Q: What does r2SCAN + spin-orbit coupling give for Ti6TaFe5 (space group Immm)?
A: The magnetic anisotropy constant is 0.49 MJ/m³, the magnetic anisotropy energy is 0.10 meV per magnetic atom, the magnetic anisotropy field is 4.5 T, the magnetic hardness parameter is 2.86 and the bound on the energy product is 15 kJ/m³.

Task: estimate the r2SCAN+U result for Sr2CoNbO6 (space group Fm-3m) (at 600 K).
Answer: median free path (heat carriers) 2.5 nm, median speed (heat carriers) 3.8 km/s and median lifetime (heat carriers) 0.71 ps

Task: estimate the r2SCAN with HSE06 band edges result for interstitial oxygen (O_i) in Zn2MoO4(TeO3) (space group P21, no. 4) (optimal growth conditions for forming the defect) (remark: further charges may be stable).
Answer: formation energy with Fermi level at valence band top (charge +2) -0.32 eV

Task: estimate the r2SCAN with HSE06 band edges result for a substitutional aluminum impurity at the hafnium site (Al_Hf) in Ba2Hf3O8 (space group C2/m, no. 12) (Wyckoff site 4h, x = 0, y = 0.26, z = 0.5, growth conditions giving the lowest defect formation energy).
Answer: formation energy with Fermi level in mid gap 0.01 eV